## MgZrZn2(1 1 0) surface [Fm-3m], 16.1 Å film
GGA-PBEsol results
calculated band gap: 0.00 eV

## SrCuBiS3(0 1 0) surface [P2_1/m], 3.9 Å film
PBEsol+D3(BJ) results
ionization energy: 4.51 eV

## InAl3AsSb3 [P1], neutral vacant aluminum site (VAl) (site 3 of 3), 32-atom cell
AK13 results
calculated widest gap near the Fermi level: 1.247 eV
calculated gap between filled and empty levels: 0.000 eV

## La2AgAl7 [P-4m2], neutral lanthanum-on-aluminum antisite (LaAl) (site 2 of 5), 40-atom cell
GGA-PBEsol results
density of states within about 0.4 eV of the Fermi level: 0.427 states/eV per atom

## NbRu6Al5 [C2/m]
MS-PBEl results
density of states within about 0.4 eV of the Fermi level: 0.636 states/eV per atom

## Sn2Ge3SSe4 [Cm], antimony at the tin position (SbSn) (next to 6 Se), 1 in 6
HSE06 hybrid DFT results
remark: doubtful: it includes the strain energy of another functional's geometry
substitution energy: 1.10 eV

## Pt6Pd2Cu [P-6m2]
r2SCAN+SOC results
energy of formation: -0.01 eV/atom

## Ba2SrCaTe4 [P2/m]
MACE-MPA-0 (machine-learned potential) results
volume: 39.6 Å³/atom

## GeSeTe [Pmm2]
rVV10 results
volume: 29.7 Å³/atom

## Pd14AuBi [P4/mmm]
r2SCAN+SOC results
density of states within about 0.4 eV of the Fermi level: 1.289 states/eV per atom

## WMo3Se4Te4 [Cm], ultrathin sheet, 3 layers
r2SCAN+D3(BJ) results
remark: doubtful
electron affinity: 5.46 eV

## Ti3B4 [C2/m], aluminum at the boron position (AlB) (3-fold site), 1 in 20
r2SCAN meta-GGA results
substitution energy: 3.84 eV

## defect chalcopyrite CdAl2Se4, magnesium at the aluminum position (MgAl) (site 1 of 2), 1 in 10
GGA-PBEsol results
substitution energy: 0.95 eV

## ScAlN2 [Pm], silicon at the aluminum position (SiAl) (site 3 of 4), 1 in 8
PET-MAD-S 1.6 (machine-learned potential) results
substitution energy: 0.30 eV

## CdI2-type ZrTe2, lead at the zirconium position (PbZr), 1 in 9
r2SCAN+D3(BJ) results
substitution energy: 3.35 eV

## Li3AlGa2O6 [C2/m], neutral vacant lithium site (VLi) (site 2 of 2), 36-atom cell
MS1 results
net spin moment of the cell: 1 μB
largest spin moment on one atom: 0.163 μB

## Cs2PtCl2Br2 [Pmm2]
r2SCAN+D3(BJ) results
energy of formation: -1.56 eV/atom

## Sc4Pt2PdAg [R-3m], Hf substituting for Sc (8-fold site), 1 in 16
HSE06 hybrid DFT results
density of states within about 0.4 eV of the Fermi level: 0.507 states/eV per atom

## La2Cu3Si [P6_3/mmc], neutral vacant silicon site (VSi), 36-atom cell
r2SCAN meta-GGA results
density of states within about 0.4 eV of the Fermi level: 0.449 states/eV per atom

## Y2Co3AlGe4 [P-4m2]
GGA-PBEsol results
density of states within about 0.4 eV of the Fermi level: 0.672 states/eV per atom
spin polarisation near the Fermi level: -1.63 %
largest spin moment on one atom: 0.068 μB

## La3CuGeS7 [P6_3]
HSE06 hybrid DFT results
energy of formation: -1.76 eV/atom

## BaIrRhB2 [I-4m2]
vdW-DF3-opt2 results
density of states within about 0.4 eV of the Fermi level: 0.277 states/eV per atom

## MnPtGe [P-6m2], silver at the platinum position (AgPt), 1 in 12
r2SCAN meta-GGA results
remark: doubtful
net spin moment of the cell: 46.62 μB

## BaGaSnH [P3m1], Bi substituting for Sn, 1 in 9
r2SCAN meta-GGA results
lattice constant a: 4.597 Å
lattice constant c: 5.347 Å
mean distance from the doped site to its 3 nearest neighbours: 2.837 Å
change in volume per atom: 0.907 %

## W3MoSe6Te2 [Cm], iodine at the tellurium position (ITe), 1 in 4
r2SCAN+rVV10 results
lattice constant a: 6.687 Å
lattice constant b: 27.06 Å
lattice constant c: 3.353 Å
mean distance from the doped site to its 3 nearest neighbours: 2.775 Å
change in volume per atom: -0.646 %

## SrSnO3(1 1 0) surface [Cmcm], 6.1 Å film
r2SCAN+D3(BJ) results
surface energy: 1.41 J/m2

## SrCoGa5 [P4/mmm], La substituting for Sr, 1 in 4
r2SCAN+SOC results
density of states within about 0.4 eV of the Fermi level: 0.370 states/eV per atom

## TlNi3O6(1 0 0) surface [C2/m], 9.4 Å film
HSE06 hybrid DFT results
remark: doubtful
electron affinity: 6.09 eV

## KReO4 [C2/c], strontium at the potassium position (SrK), 1 in 4
DFT-LDA results
remark: doubtful: it includes the strain energy of another functional's geometry
substitution energy: -1.77 eV

## SrMgNiGa [R3m]
GGA-PBEsol results
lowest optical phonon at the zone centre (negative if imaginary): 87.89 cm⁻¹

## Mo2SiGe3(0 1 0) surface [Cm], 4.9 Å film
HSE06 hybrid DFT results
remark: doubtful: it includes the strain energy of another functional's geometry
surface energy: 2.17 J/m2

## BaCu2InS4 [I-42m], neutral indium-on-barium antisite (InBa), 32-atom cell, from the pure elements
r2SCAN+rVV10+SOC results
remark: doubtful: it includes the strain energy of another functional's geometry
defect formation energy: 4.65 eV